DFT results

crystal & symmetry & system & functional & remark & a$_{iso}$(⁶⁷Zn) [MHz] & Zn-67 anisotropic HFCC A$_{dip}$ (A∥ = A$_{iso}$ + 2A_dip) [MHz] \\
\hline
zincite (zinc monoxide) & - & Mn dopant on a Zn site (MnZn), charge +2, spin 3/2, about Cs symmetry, nucleus: Zn with 4 O at 1.93 to 2.15 Å, 3.27 Å from the atom with the most spin & PBEsol on HSE06 geometries & the isotropic part lacks core polarization & 2.10 & 0.24 \\
indium gallium zinc oxide & P2/m & N–Si complex (NO–SiGa), Ga and Zn ordered in rows, charge +1, spin 1/2, on the O site with 2 Ga and 2 Zn at a mean 2.03 Å, about C1 symmetry, nucleus: Zn with 3 O at 1.97 to 2.00 Å and 1 N at 2.04 Å, 2.04 Å from the atom with the most spin & hybrid DFT (HSE06) & the isotropic part lacks core polarization & -20.1 & -1.07 \\